Formula & Symmetry & System & Method & Remark & Result \\
\hline
Ni2Si & Pnma & free-standing 0.74 nm thick (010) film, 4 atomic layers, 300 K, current along [100] & r²SCAN & not checked against measurements & ballistic conductance normalised to width 5.86 G₀/nm; ballistic conductance normalised to cross-sectional area 0.614 ×10¹⁵ S/m²; ratio of ballistic conductance per cross-sectional area to that of the bulk 0.903; conductivity normalised by its bulk value at the same constant τ 0.514 \\
amorphous indium zinc oxide with an atomic In:Zn ratio of 5:1 & - & Zn atom (bonded to 5 O; to 4 O without the defect; 2.53 Å from the defect) at interstitial H (charge -1; as a hydroxyl; nearest metals Zn at 2.5 Å, In at 2.6 Å, In at 2.6 Å, In at 2.7 Å and In at 3.1 Å) & r²SCAN & not checked against measurements; a learned potential made the glass; it may ionize in a larger cell; metals trap two of the electrons, and in HSE06 such forms are almost never as stable as charge +1; includes a lasting rearrangement of the glass; without the cell's charged background, about 0.2 eV higher per unit of positive charge; with the core hole its sign may differ & initial-state Zn 1s core-level binding energy shift relative to the Zn average in the defect-free film -0.38 eV; ΔEB(Zn 1s, initial state) with respect to the same site in the defect-free cell -0.73 eV \\
adsorbed trisilylamine on the clean Al(111) surface & - & coverage 0.91 per nm², intact & r2SCAN+rVV10 & this method missed its lab check & adsorption energy (negative if bound) -0.49 eV \\
amorphous gallium zinc oxide with an atomic Ga:Zn ratio of 1:1 & - & O atom (bonded to 1 Ga and 3 Zn; 3.34 Å from the defect) (the higher in coupling of 2 such) at interstitial H (charge -1; as a hydroxyl; nearest metals Zn at 2.4 Å, Ga at 2.4 Å, Zn at 2.4 Å, Zn at 2.6 Å and Ga at 3.2 Å) & HSE06 on r2SCAN geometries & such values missed their lab check; a learned potential made the glass; metals trap two of the electrons; includes a lasting rearrangement of the glass; the sign means little, as η is near 1 & ¹⁷O quadrupolar coupling constant C_Q -2.17 MHz \\
TiN(100) (clean surface) & - & surface Ti atom (bonded to 5 N, and to O of the adsorbate; level with the adsorbate-free surface's top heavy atom; one of 3 alike) beside the adsorbed product of the step Ti(OiPr)4 → Ti(OiPr)3* + OiPr*, coverage 0.86 per nm² & PBEsol ΔSCF on r2SCAN+rVV10 geometries & its lab check passed, but had no case like this; not fully relaxed in its magnetic state; its calibration, in a metal, may not carry over; the product may have lower forms & BE(Ti 2p3/2) relative to the Fermi edge with single-line experimental calibration 454.96 eV \\
CuAu-I ordered InGaAs2 & - & Os-for-Ga substitution, an ordered alloy, in its lowest form at each charge & r²SCAN & not checked against measurements & trace of the relaxation volume tensor for q = +1, EF at the VBM -1.5 Å3; V_rel (q = +1, EF = CBM) 13.8 Å3; change in formation energy per unit tensile biaxial strain in the (001) plane for charge state +1 with the Fermi level at the valence band maximum -21 meV/%; uniaxial-stress strain coefficient of the formation energy along [100], indexed in the tetragonal cell, tensile strain positive, q = +1, Fermi energy at the valence-band edge -10 meV/% \\
Ta & Im-3m & randomly placed Ti atoms on Ta sites, 25.0 per 100 lattice sites & PBEsol & - & density ρ 14.2 g/cm^3; volume change relative to the perfect crystal with the same number of lattice sites (uncertainty at least 0.5 percentage points) -1.4 % \\
near-interface Si dangling bond with Si-Ge, Si-O and Si-Si back bonds in the stack of SiO2 on Si0.5Ge0.5(001) biaxially strained to match Si & - & 0.7 Å into the Si0.5Ge0.5 from interface 2, total charge 0, reaction: Si-H + H′2 → Si-H′ + HH′ & HSE06 + transition-state theory with a kT/h prefactor & one path at one site in one model; the reactants have a lower arrangement; this method missed its lab check & base-10 logarithm of the zero-point-corrected forward rate in s⁻¹ at 125 °C -6.2; base-10 logarithm of the zero-point-corrected forward rate in s⁻¹ at 400 °C 1.9 \\
HfSe2 & P-3m1 & 1T polytype & r2SCAN+rVV10 & - & QTAIM atomic charge of Se surrounded by 3 Hf -1.01 e; QTAIM atomic charge of Hf surrounded by 6 Se 2.03 e \\
Si2N2O & Cmc21 & sinoite structure, axes c < b < a, in tension along [100], other stresses relaxed & r²SCAN & - & transverse strain along [010] at 15% tensile strain -5.1 %; transverse strain along [010] at 17.5% tensile strain -5.9 %; transverse strain along [010] at 20% tensile strain -6.8 %; transverse strain along [010] at 22.5% tensile strain -7.5 %; transverse strain along [010] at 25% tensile strain -8.4 %; transverse strain along [010] at 27.5% tensile strain -9.1 % \\
glassy TeO2 & - & reaction Te-O + NH3 → Te-NH2 + H-O of one molecule with one Te-O bond, at one 1.95 Å bond picked for a low transition state, with the attacked Te bonded to 4 O, and the leaving O to 2 Te at an angle of 134° to the bond & r2SCAN+rVV10 & this method missed its lab check on reaction energies; a learned potential made the glass; other bonds change too & Gibbs energy of reaction ΔrG (25 °C, all partial pressures 1 bar) 0.66 eV; Gibbs energy of reaction ΔrG (400 °C, all partial pressures 1 bar) 1.26 eV; Gibbs energy of reaction ΔrG (900 °C, all partial pressures 1 bar) 2.02 eV \\
polar orthorhombic Hf0.25Zr0.75O2 (space group 29) with a cation-site Ti fraction of 3.12% & - & stress-free, one quasi-random Zr24Hf7TiO64 cell, single domain, axis 1 the long one and 3 along the polarization as counted from fluorite & LDA & not checked against measurements & C11 400 GPa; C22 397 GPa; C33 378 GPa; C23 132 GPa; C13 125 GPa; C12 162 GPa \\